First-principles data

1. cubic Sc2O3 (Ia-3), Ca migration by the vacancy mechanism, path: the lowest for long-range travel, on Sc's site, paired with a vacancy of Sc, charge -4: r2SCAN (remark: the pair may not be bound; a rival form or path lies close; not checked against measurements) lowest principal value of the elastic dipole difference, saddle point minus orientation-averaged ground state (positive = expansive) -7.9 eV, middle principal value of the elastic dipole difference between the transition state and the orientational average of the ground state, positive for expansion 3.9 eV, max. principal value of the migration dipole tensor, transition state minus orientational average of the ground state (> 0 for expansion) 6.5 eV
2. rhombohedral LaAlO3, F hopping between interstitial positions, path: the lowest for long-range travel within one plane, charge +1: r2SCAN (remark: rough, as the host's stress is far from linear; depends on the cell's size; a rival form or path lies close; not checked against measurements) lowest principal value of the elastic dipole difference, saddle point minus orientation-averaged ground state (positive = expansive) -4.6 eV, middle principal value of the elastic dipole difference between the transition state and the orientational average of the ground state, positive for expansion 5.3 eV, max. principal value of the migration dipole tensor, transition state minus orientational average of the ground state (> 0 for expansion) 6.7 eV
3. wurtzite GaN (P63mc, no. 186), Fe hopping between interstitial positions, path: the lowest for long-range travel within one plane, charge +1: r2SCAN (remark: a rival form or path lies close; the supercell may bias an open shell's anisotropy; not checked against measurements) lowest principal value of the elastic dipole difference, saddle point minus orientation-averaged ground state (positive = expansive) -3.2 eV, middle principal value of the elastic dipole difference between the transition state and the orientational average of the ground state, positive for expansion 2.4 eV, max. principal value of the migration dipole tensor, transition state minus orientational average of the ground state (> 0 for expansion) 8.1 eV